DFT results

Ba3Zr2Os2O12 [Pn-3m] was studied in DFT-r2SCAN, where its enthalpy of formation equals -2.67 eV atom⁻¹.

Within r2SCAN+U, Na4Fe5O10 [C2/m] (remark: the magnetic order is undecided) is found to have a maximum local magnetic moment of 3.98 μ_B, a saturation magnetization of 0.22 T and an E(lowest non-FM order) − E(FM) of -6 meV per magnetic atom.

PrMn2SiC [Cmcm] was studied in DFT-PBE (remark: 4f moments left out), where its net magnetic moment μ equals 0.58 μB per atom.

Within DFT-r2SCAN, LiY2Ir3 [P6_3/mmc] is found to have an incompressibility of 151 GPa.